Calculated properties

ordered HgSe₀.₅Te₀.₅ in R3m, neutral Se vacancy, 28-site supercell, all Δμ = 0 relative to the elemental phases / PBEsol+D3(BJ) (remark: doubtful: it includes the strain energy of another functional's geometry) / defect formation energy: 1.73 eV
In₄PAs₂Sb in R3m, neutral P on the Sb site, 32-site supercell, all Δμ = 0 relative to the elemental phases / PET-MAD-S 1.6 (machine-learned potential) / defect formation energy: -0.33 eV
ordered MoS₀.₅Se₁.₅ in P3m1, neutral Se vacancy (site 2 of 3), 24-site supercell, all Δμ = 0 relative to the elemental phases / optB88-vdW / defect formation energy: 2.85 eV
Be4ReGa in F-43m, neutral C interstitial, 24-atom cell, from the pure elements / DFT (PBE) (remark: doubtful: it includes the strain energy of another functional's geometry) / defect formation energy: 1.52 eV
pyrite-type Bi₂Pt in Pa3̄, neutral Pt vacancy, supercell size: 24 atoms, chemical potential limit: Bi-rich / DFT (PBEsol) / defect formation energy: 0.91 eV
MoWTa₂C₄ in Amm2, neutral C vacancy (next to 1 Mo, 3 Ta and 2 W), 24-site supercell, all Δμ = 0 relative to the elemental phases / MACE-MPA-0 (machine-learned potential) / defect formation energy: 1.25 eV
PbLi₃ in Fm3̄m, neutral Li vacancy (next to 4 Li and 4 Pb), supercell size: 32 atoms, chemical potential limit: Pb-rich / PBE+D3(BJ) (remark: doubtful: it includes the strain energy of another functional's geometry) / defect formation energy: 0.85 eV
RuSbAs in Pmn2₁, neutral As vacancy, (010) biaxial strain ε = -1% (indexed on the ordered crystal's axes), 24 atoms per cell, elemental reference states / MACE-MPA-0 (machine-learned potential) / defect formation energy: 3.17 eV